HSE06 ΔSCF on r2SCAN+rVV10 geometries run on clean amorphous InGaZnO₄ surface, C atom (bonded to 3 H and C; 0.9 Å above the adsorbate-free surface's top heavy atom) of intact adsorbed Si(OEt)4, coverage 0.86 × 10¹⁴ cm⁻² (remark: its lab check passed, but had no case like this; one small patch, and a learned potential made the glass; at best metastable, as a reacted form is lower) finished: C 1s BE (vs. E_vac of the adsorbate-free surface, one-point calibration to experiment) = 290.87 eV